DFT results

When the reaction Mo(cht)(CO)3 → Mo(cht)(CO)2* + CO (Mo(cht)(CO)3 = tricarbonyl(cycloheptatriene)molybdenum) at a full inhibitor layer of (dimethylamino)trimethylsilane (bound by SiMe3(NMe2) + H* → SiC3H9* + C2H7N; 2.7 per nm²) on amorphous Al2O3 surface bearing 7.2 OH groups per nm² (1.11 nm² cell, gas at 10 Pa) is calculated with transition-state theory on rev-vdW-DF2//r2SCAN+rVV10 (remark: not checked against measurements; a spectator ligand has slipped on or left its metal; one patch of a glass that a learned potential made; the slab has a lower form; with estimated vibrations), the log10 of the net rate per site in s⁻¹, ignoring competing reactions (150 °C) is -24.7, the log10 of the net rate per site in s⁻¹, ignoring competing reactions (250 °C) is -20.4 and the log10 of the net rate per site in s⁻¹, ignoring competing reactions (350 °C) is -17.5.
When the reaction MoCp2H2 → MoH(C5H5)2* + H* (MoCp2H2 = bis(cyclopentadienyl)dihydridomolybdenum) on clean Co(0001) (0.84 nm² cell, gas at 10 Pa) is calculated with transition-state theory on optB88-vdW//r2SCAN+rVV10 (remark: r2SCAN+rVV10 missed its lab check on sticking probabilities; assumes that the H is carried off; crowded by its periodic images; the adsorbed molecule has a nearly broken bond), the log10 of the net rate per site in s⁻¹, ignoring competing reactions (150 °C) is 4.2, the log10 of the net rate per site in s⁻¹, ignoring competing reactions (250 °C) is 4.2, the log10 of the net rate per site in s⁻¹, ignoring competing reactions (350 °C) is 4.1 and the log10 of the net rate per site in s⁻¹, ignoring competing reactions (450 °C) is 4.1.
We ran transition-state theory on r2SCAN+rVV10 on the reaction [C4H10O3P]* + MoCl5 → Cl* + [C4H10O3P]MoCl4* at a full inhibitor layer of butylphosphonic acid (bound by BuPO3H2 → PC4H10O3* + ½ H2; 5.4 per nm²), less one molecule per cell, on clean Cu(111) (1.48 nm² cell, gas at 10 Pa) (remark: not checked against measurements; each molecule is taken to wait as the bound ion; from a constrained structure, not a true saddle; the adsorbed precursor is ionized, so this holds only at about one per cell; the product can fall back, so it assumes a further step that takes 1 s; the reference layer relaxed to a lower form; the top may be a constrained point on the way into the layer; with estimated vibrations) and found that its log10 of the net rate per site in s⁻¹, ignoring competing reactions (250 °C) is -6.6, its log10 of the net rate per site in s⁻¹, ignoring competing reactions (400 °C) is -8.0 and its log10 of the net rate per site in s⁻¹, ignoring competing reactions (550 °C) is -9.0.
We ran transition-state theory on optB88-vdW//r2SCAN+rVV10 on the reaction [C4H9S]* + HfCl4 → Cl* + [C4H9S]HfCl3 at a full inhibitor layer of butanethiol (bound by BuSH → C4H9S* + H*; 0.7 per nm²) on dried amorphous SiO2 with 1.4 × 10¹⁴ free OH/cm² and strained, exposed surface Si (1.45 nm² cell, gas at 10 Pa) (remark: not checked against measurements; one patch of a glass that a learned potential made; the slab has a lower form; with estimated vibrations) and found that its log10 of the net rate per site in s⁻¹, ignoring competing reactions (150 °C) is -6.7, its log10 of the net rate per site in s⁻¹, ignoring competing reactions (250 °C) is -5.5 and its log10 of the net rate per site in s⁻¹, ignoring competing reactions (350 °C) is -4.7.
When the reaction O-[C4H12NSi]* + Ti(NMe2)4 → O-Ti(NMe2)3* + [C4H12NSi]NMe2* (Ti(NMe2)4 = tetrakis(dimethylamido)titanium) at a full inhibitor layer of bis(dimethylamino)dimethylsilane (bound by SiMe2(NMe2)2 + H* → SiC4H12N* + C2H7N; 2.0 per nm²), less one molecule per cell, on amorphous TiO2 with 4.1 OH per nm² (1.46 nm² cell, gas at 10 Pa) is calculated with transition-state theory on rev-vdW-DF2//r2SCAN+rVV10 (remark: not checked against measurements; from a constrained structure, not a true saddle; one patch of a glass that a learned potential made; the product can fall back, so it assumes a further step that takes 1 s; the true top may be higher; with estimated vibrations), the log10 of the net rate per site in s⁻¹, ignoring competing reactions (150 °C) is -16.6, the log10 of the net rate per site in s⁻¹, ignoring competing reactions (250 °C) is -14.9 and the log10 of the net rate per site in s⁻¹, ignoring competing reactions (350 °C) is -15.0.
When the reaction [C5H7O2]* + Ru(dmbd)(CO)3 → [C5H7O2]Ru(dmbd)(CO)2* + CO (Ru(dmbd)(CO)3 = tricarbonyl(2,3-dimethylbutadiene)ruthenium) at a full inhibitor layer of acetylacetone (enol) (bound by Hacac + NH2* → C5H7O2* + NH3; 3.4 per nm²) on a-Si3N4 with 4.3 NH2/nm² and 4.3 NH/nm² (1.16 nm² cell, gas at 10 Pa) is calculated with transition-state theory on HSE06-D3(BJ)//r2SCAN+rVV10 (remark: not checked against measurements; an unconfirmed saddle; its edge-sharing tetrahedra may be unusually reactive; one patch of a glass that a learned potential made; the slab has a lower form; with estimated vibrations), the log10 of the net rate per site in s⁻¹, ignoring competing reactions (150 °C) is -14.3, the log10 of the net rate per site in s⁻¹, ignoring competing reactions (250 °C) is -11.7 and the log10 of the net rate per site in s⁻¹, ignoring competing reactions (350 °C) is -9.9.
We ran transition-state theory on HSE06-D3(BJ)//r2SCAN+rVV10 on the reaction O-H* + Ru(PhEt)(Et-chd) → O-Ru(Et-chd)(PhEt·H)* (Ru(PhEt)(Et-chd) = (1-ethyl-1,4-cyclohexadiene)(ethylbenzene)ruthenium) on amorphous HfO2 surface bearing 6.7 OH groups per nm² (1.19 nm² cell, gas at 10 Pa) (remark: r2SCAN+rVV10 missed its lab check on sticking probabilities; a lower path may exist; crowded by its periodic images; one patch of a glass that a learned potential made; the product can fall back, so it assumes a further step that takes 1 s; with estimated vibrations) and found that its log10 of the net rate per site in s⁻¹, ignoring competing reactions (150 °C) is -15.0, its log10 of the net rate per site in s⁻¹, ignoring competing reactions (250 °C) is -12.7, its log10 of the net rate per site in s⁻¹, ignoring competing reactions (350 °C) is -13.1 and its log10 of the net rate per site in s⁻¹, ignoring competing reactions (450 °C) is -13.5.
We ran transition-state theory on rev-vdW-DF2//r2SCAN+rVV10 on the reaction [C6H6N]* + MoOF4 → F* + [C6H6N]MoOF3* at a full inhibitor layer of aniline (bound by aniline → C6H6N* + ½ H2; 4.5 per nm²) on bare TiN(100) (1.78 nm² cell, gas at 10 Pa) (remark: not checked against measurements; from a constrained structure, not a true saddle; in the adsorbed product the ligand only bridges to the surface; other bonds change too; the adsorbed precursor is ionized, so this holds only at about one per cell; the top may be a constrained point on the way into the layer; with estimated vibrations) and found that its log10 of the net rate per site in s⁻¹, ignoring competing reactions (250 °C) is -10.6, its log10 of the net rate per site in s⁻¹, ignoring competing reactions (400 °C) is -8.2 and its log10 of the net rate per site in s⁻¹, ignoring competing reactions (550 °C) is -6.8.
We ran transition-state theory on rev-vdW-DF2//r2SCAN+rVV10 on the reaction SiMe3(NMe2) → SiMe3* + NMe2* (SiMe3(NMe2) = (dimethylamino)trimethylsilane) on clean Pt(111) (1.07 nm² cell, gas at 10 Pa) (remark: this method missed its lab check on sticking probabilities; its electronic state is in doubt; the product can fall back, so it assumes a further step that takes 1 s; with estimated vibrations) and found that its log10 of the net rate per site in s⁻¹, ignoring competing reactions (150 °C) is -0.1, its log10 of the net rate per site in s⁻¹, ignoring competing reactions (250 °C) is -2.0, its log10 of the net rate per site in s⁻¹, ignoring competing reactions (350 °C) is -4.2 and its log10 of the net rate per site in s⁻¹, ignoring competing reactions (450 °C) is -5.8.
We ran transition-state theory on r2SCAN+rVV10 on the reaction [C5H9O2]* + Hf(NMe2)4 → NMe2* + [C5H9O2]Hf(NMe2)3* (Hf(NMe2)4 = tetrakis(dimethylamido)hafnium) at a full inhibitor layer of pivalic acid (bound by tBuCOOH → C5H9O2* + ½ H2; 3.8 per nm²) on clean Ru(0001) (1.57 nm² cell, gas at 10 Pa) (remark: not checked against measurements; a chelated product may be lower; a product has no bond to the surface, and might desorb; with estimated vibrations) and found that its log10 of the net rate per site in s⁻¹, ignoring competing reactions (150 °C) is -23.5, its log10 of the net rate per site in s⁻¹, ignoring competing reactions (250 °C) is -20.3 and its log10 of the net rate per site in s⁻¹, ignoring competing reactions (350 °C) is -18.1.
When the reaction Mo(MeCp)(CO)2(NO) → Mo(CO)2(NO)* + MeCp* (opening one of the surface's Si-Si bonds; Mo(MeCp)(CO)2(NO) = dicarbonyl(methylcyclopentadienyl)(nitrosyl)molybdenum) on H-terminated Si(100)-(2×1), one H per surface dimer atom (1.18 nm² cell, gas at 10 Pa) is calculated with transition-state theory on optB88-vdW//r2SCAN+rVV10 (remark: r2SCAN+rVV10 missed its lab check on sticking probabilities; a lower path may exist; the product can fall back, so it assumes a further step that takes 1 s; with estimated vibrations), the log10 of the net rate per site in s⁻¹, ignoring competing reactions (150 °C) is -32.4, the log10 of the net rate per site in s⁻¹, ignoring competing reactions (250 °C) is -28.9, the log10 of the net rate per site in s⁻¹, ignoring competing reactions (350 °C) is -26.5 and the log10 of the net rate per site in s⁻¹, ignoring competing reactions (450 °C) is -24.8.
When the reaction [C2H5O]* + Hf(NMe2)4 → NMe2* + [C2H5O]Hf(NMe2)3 (Hf(NMe2)4 = tetrakis(dimethylamido)hafnium) at a full inhibitor layer of ethanol (bound by EtOH + OH* → C2H5O* + H2O; 4.5 per nm²) on hydroxylated monoclinic ZrO2(-111) with 4.5 bridging OH nm⁻² (1.33 nm² cell, gas at 10 Pa) is calculated with transition-state theory on HSE06-D3(BJ)//r2SCAN+rVV10 (remark: not checked against measurements; from a constrained structure, not a true saddle; other bonds change too; with estimated vibrations), the log10 of the net rate per site in s⁻¹, ignoring competing reactions (150 °C) is -17.5, the log10 of the net rate per site in s⁻¹, ignoring competing reactions (250 °C) is -15.7 and the log10 of the net rate per site in s⁻¹, ignoring competing reactions (350 °C) is -14.5.
We ran transition-state theory on optB88-vdW//r2SCAN+rVV10 on the reaction MoCp2H2 → MoH(C5H5)2* + H* (MoCp2H2 = bis(cyclopentadienyl)dihydridomolybdenum) at a full inhibitor layer of bis(dimethylamino)dimethylsilane (bound by SiMe2(NMe2)2 → SiC4H12N* + C2H6N*; 1.3 per nm²), less one molecule per cell, on clean W(110) (1.48 nm² cell, gas at 10 Pa) (remark: not checked against measurements; assumes that the H is carried off; with estimated vibrations) and found that its log10 of the net rate per site in s⁻¹, ignoring competing reactions (150 °C) is 4.2, its log10 of the net rate per site in s⁻¹, ignoring competing reactions (250 °C) is 4.2 and its log10 of the net rate per site in s⁻¹, ignoring competing reactions (350 °C) is 4.1.
We ran transition-state theory on rev-vdW-DF2//r2SCAN+rVV10 on the reaction MoOF4 → MoOF3* + F* at a full inhibitor layer of (dimethylamino)trimethylsilane (bound by SiMe3(NMe2) → SiC5H14N* + ½ H2; 2.0 per nm²) on clean Mo(110) (1.54 nm² cell, gas at 10 Pa) (remark: not checked against measurements; the inhibitors move aside, over an unknown barrier; the product can fall back, so it assumes a further step that takes 1 s; with estimated vibrations) and found that its log10 of the net rate per site in s⁻¹, ignoring competing reactions (250 °C) is 0.7, its log10 of the net rate per site in s⁻¹, ignoring competing reactions (400 °C) is 0.6 and its log10 of the net rate per site in s⁻¹, ignoring competing reactions (550 °C) is 0.5.
We ran transition-state theory on optB88-vdW//r2SCAN+rVV10 on the reaction N-H* + Ru(tmm)(CO)3 → N-Ru(CO)3(tmm·H)* (Ru(tmm)(CO)3 = tricarbonyl(trimethylenemethane)ruthenium) on a-Si2N2O with NH2, OH and NH surface densities of 1.7, 3.4 and 3.4 nm⁻² (1.18 nm² cell, gas at 10 Pa) (remark: r2SCAN+rVV10 missed its lab check on sticking probabilities; a lower path may exist; its edge-sharing tetrahedra may be unusually reactive; one patch of a glass that a learned potential made; the product can fall back, so it assumes a further step that takes 1 s; the slab has a lower form; with estimated vibrations) and found that its log10 of the net rate per site in s⁻¹, ignoring competing reactions (150 °C) is -15.5, its log10 of the net rate per site in s⁻¹, ignoring competing reactions (250 °C) is -15.3, its log10 of the net rate per site in s⁻¹, ignoring competing reactions (350 °C) is -15.0 and its log10 of the net rate per site in s⁻¹, ignoring competing reactions (450 °C) is -14.9.
We ran transition-state theory on r2SCAN+rVV10 on the reaction Ru(EtCp)2 → C14H17Ru* + H* (by C-H scission; Ru(EtCp)2 = bis(ethylcyclopentadienyl)ruthenium) at a full inhibitor layer of (dimethylamino)trimethylsilane (bound by SiMe3(NMe2) + H* → SiC3H9* + C2H7N; 2.5 per nm²) on disordered RuO2 layer on Ru(0001), with 3.8 OH per nm² (a model of ruthenium's native oxide) (1.57 nm² cell, gas at 10 Pa) (remark: not checked against measurements; a product has no bond to the surface, and might desorb; from a constrained structure, not a true saddle; one patch of a glass that a learned potential made; the product can fall back, so it assumes a further step that takes 1 s; with estimated vibrations) and found that its log10 of the net rate per site in s⁻¹, ignoring competing reactions (150 °C) is -30.9, its log10 of the net rate per site in s⁻¹, ignoring competing reactions (250 °C) is -27.9 and its log10 of the net rate per site in s⁻¹, ignoring competing reactions (350 °C) is -25.9.